{"compound": "CsCu4Se3", "space_group": "P4/mmm", "method": "r²SCAN", "elastic constant C11 [GPa]": 75.4, "elastic constant C12 [GPa]": 13.2, "elastic constant C13 [GPa]": 38.7, "elastic constant C33 [GPa]": 56.8, "elastic constant C44 [GPa]": 20.7, "elastic constant C66 [GPa]": 11.2}
{"compound": "Hf4InC2P", "space_group": "P-6m2", "method": "r²SCAN", "elastic constant C11 [GPa]": 303, "elastic constant C12 [GPa]": 78.0, "elastic constant C13 [GPa]": 88.6, "elastic constant C33 [GPa]": 296, "elastic constant C44 [GPa]": 109}
{"compound": "α-terbium sesquisulfide", "method": "r²SCAN", "elastic constant C11 [GPa]": 160, "elastic constant C12 [GPa]": 51.0, "elastic constant C13 [GPa]": 66.6, "elastic constant C22 [GPa]": 166, "elastic constant C23 [GPa]": 52.9, "elastic constant C33 [GPa]": 112}
{"compound": "YbRhAl", "space_group": "Pnma", "method": "r²SCAN", "elastic constant C11 [GPa]": 145, "elastic constant C12 [GPa]": 80.5, "elastic constant C13 [GPa]": 70.7, "elastic constant C22 [GPa]": 137, "elastic constant C23 [GPa]": 91.6, "elastic constant C33 [GPa]": 148}
{"compound": "Cu6OF11", "space_group": "P1", "method": "r²SCAN", "elastic constant C24 [GPa]": 0.8, "elastic constant C25 [GPa]": -1.9, "elastic constant C26 [GPa]": -22.2, "elastic constant C34 [GPa]": -1.1, "elastic constant C35 [GPa]": -11.6, "elastic constant C36 [GPa]": -4.4}
{"compound": "KBeP", "space_group": "Pnma", "method": "r²SCAN", "elastic constant C44 [GPa]": 15.9, "elastic constant C55 [GPa]": 19.8, "elastic constant C66 [GPa]": 6.7}
{"compound": "Y8CoAu2", "space_group": "C2/m", "method": "r²SCAN", "elastic constant C46 [GPa]": 5.5}
{"compound": "Ni2MnGeO6", "space_group": "R3", "method": "r2SCAN+U", "elastic constant C11 [GPa]": 390, "elastic constant C12 [GPa]": 153, "elastic constant C13 [GPa]": 138, "elastic constant C33 [GPa]": 338, "elastic constant C44 [GPa]": 120, "elastic constant C14 [GPa]": 5.9}
{"compound": "IrPd2Ga2", "space_group": "Cmmm", "method": "r²SCAN", "remark": "elastically unstable", "elastic constant C44 [GPa]": -69.8, "elastic constant C55 [GPa]": 69.0, "elastic constant C66 [GPa]": 69.1}
{"compound": "Nb2CrMn5B2", "space_group": "P4/mbm", "method": "r²SCAN", "elastic constant C11 [GPa]": 303, "elastic constant C12 [GPa]": 70.2, "elastic constant C13 [GPa]": 75.4, "elastic constant C33 [GPa]": 178, "elastic constant C44 [GPa]": 138, "elastic constant C66 [GPa]": 144}
{"compound": "TiFeB3", "space_group": "Cmcm", "method": "r²SCAN", "elastic constant C44 [GPa]": 230, "elastic constant C55 [GPa]": 229, "elastic constant C66 [GPa]": 219}
{"compound": "In2Te2Se", "space_group": "I41md", "method": "r2SCAN+rVV10", "remark": "elastically unstable", "elastic constant C11 [GPa]": 44.0, "elastic constant C12 [GPa]": 10.8, "elastic constant C13 [GPa]": 5.3, "elastic constant C33 [GPa]": 24.5, "elastic constant C44 [GPa]": 9.7, "elastic constant C66 [GPa]": -3.8}
{"compound": "Y3Bi2P", "space_group": "P-3m1", "method": "r2SCAN+rVV10", "elastic constant C11 [GPa]": 118, "elastic constant C12 [GPa]": 36.4, "elastic constant C13 [GPa]": 51.3, "elastic constant C33 [GPa]": 113, "elastic constant C44 [GPa]": 59.3, "elastic constant C14 [GPa]": 18.3}
{"compound": "hafnium orthosilicate (HfSiO4)", "space_group": "I41/amd", "method": "r²SCAN", "elastic constant C11 [GPa]": 447, "elastic constant C12 [GPa]": 69.2, "elastic constant C13 [GPa]": 156, "elastic constant C33 [GPa]": 501, "elastic constant C44 [GPa]": 116, "elastic constant C66 [GPa]": 53.5}
{"compound": "Ti3C2Bi", "space_group": "P63/mmc", "method": "r²SCAN", "elastic constant C11 [GPa]": 294, "elastic constant C12 [GPa]": 122, "elastic constant C13 [GPa]": 66.4, "elastic constant C33 [GPa]": 223, "elastic constant C44 [GPa]": 61.8}
{"compound": "CaAgGa", "space_group": "C2/m", "method": "r²SCAN", "elastic constant C11 [GPa]": 84.4, "elastic constant C12 [GPa]": 36.9, "elastic constant C13 [GPa]": 41.2, "elastic constant C22 [GPa]": 121, "elastic constant C23 [GPa]": 28.5, "elastic constant C33 [GPa]": 93.7}
{"compound": "La5Cu6", "space_group": "Cmmm", "method": "r²SCAN", "elastic constant C44 [GPa]": 12.0, "elastic constant C55 [GPa]": 13.6, "elastic constant C66 [GPa]": 12.1}
{"compound": "SrCuZnGe2", "space_group": "I-4m2", "method": "r²SCAN", "elastic constant C11 [GPa]": 144, "elastic constant C12 [GPa]": 30.4, "elastic constant C13 [GPa]": 43.1, "elastic constant C33 [GPa]": 134, "elastic constant C44 [GPa]": 53.4, "elastic constant C66 [GPa]": 36.9}
{"compound": "Zr2NiSi", "space_group": "P21/m", "method": "r²SCAN", "elastic constant C11 [GPa]": 262, "elastic constant C12 [GPa]": 92.6, "elastic constant C13 [GPa]": 82.5, "elastic constant C22 [GPa]": 216, "elastic constant C23 [GPa]": 139, "elastic constant C33 [GPa]": 189}
{"compound": "C6H4Ag2N4", "space_group": "P21/c", "method": "r2SCAN+rVV10", "elastic constant C44 [GPa]": 12.3, "elastic constant C55 [GPa]": 39.9, "elastic constant C66 [GPa]": 38.2, "elastic constant C15 [GPa]": 106, "elastic constant C25 [GPa]": 15.0, "elastic constant C35 [GPa]": 13.5}
{"compound": "ZrNbFe", "space_group": "Amm2", "method": "r²SCAN", "elastic constant C44 [GPa]": 55.8, "elastic constant C55 [GPa]": 32.6, "elastic constant C66 [GPa]": 43.8}
{"compound": "LuMnSi", "space_group": "Pnma", "method": "r²SCAN", "elastic constant C11 [GPa]": 194, "elastic constant C12 [GPa]": 54.3, "elastic constant C13 [GPa]": 41.2, "elastic constant C22 [GPa]": 171, "elastic constant C23 [GPa]": 63.8, "elastic constant C33 [GPa]": 146}
{"compound": "trechmannite (AgAsS2)", "method": "r²SCAN", "elastic constant C11 [GPa]": 68.8, "elastic constant C12 [GPa]": 30.4, "elastic constant C13 [GPa]": 26.5, "elastic constant C33 [GPa]": 27.9, "elastic constant C44 [GPa]": 14.2, "elastic constant C14 [GPa]": 1.7}
{"compound": "TlAcO3", "space_group": "P21/m", "method": "r²SCAN", "elastic constant C46 [GPa]": -7.6}
{"compound": "FeNiPt2", "space_group": "Pmmm", "method": "r²SCAN", "elastic constant C11 [GPa]": 382, "elastic constant C12 [GPa]": 193, "elastic constant C13 [GPa]": 114, "elastic constant C22 [GPa]": 292, "elastic constant C23 [GPa]": 176, "elastic constant C33 [GPa]": 380}
{"compound": "GdBe13", "space_group": "Fm-3c", "method": "r²SCAN", "elastic constant C11 [GPa]": 303, "elastic constant C12 [GPa]": 17.1, "elastic constant C44 [GPa]": 124}
{"compound": "tetragonal germanium monophosphide", "space_group": "I4mm", "method": "r²SCAN", "elastic constant C11 [GPa]": 238, "elastic constant C12 [GPa]": 39.1, "elastic constant C13 [GPa]": 16.7, "elastic constant C33 [GPa]": 165, "elastic constant C44 [GPa]": 31.4, "elastic constant C66 [GPa]": 78.0}
{"compound": "Ca2PdAs2", "space_group": "C2/m", "method": "r²SCAN", "elastic constant C46 [GPa]": -7.8}
{"compound": "Au2ZnSn", "space_group": "Pmmn", "method": "r²SCAN", "remark": "elastically unstable", "elastic constant C44 [GPa]": 26.9, "elastic constant C55 [GPa]": -7.4, "elastic constant C66 [GPa]": 49.2}
{"compound": "Zn5Se4S", "space_group": "R3m", "method": "r²SCAN", "elastic constant C11 [GPa]": 117, "elastic constant C12 [GPa]": 46.6, "elastic constant C13 [GPa]": 39.0, "elastic constant C33 [GPa]": 125, "elastic constant C44 [GPa]": 27.0, "elastic constant C14 [GPa]": -11.2}
{"compound": "Ta2VPt", "space_group": "Ama2", "method": "r²SCAN", "elastic constant C11 [GPa]": 448, "elastic constant C12 [GPa]": 121, "elastic constant C13 [GPa]": 123, "elastic constant C22 [GPa]": 364, "elastic constant C23 [GPa]": 187, "elastic constant C33 [GPa]": 374}
{"compound": "La2Pt2O7", "space_group": "Fd-3m", "method": "r²SCAN", "elastic constant C11 [GPa]": 273, "elastic constant C12 [GPa]": 151, "elastic constant C44 [GPa]": 92.5}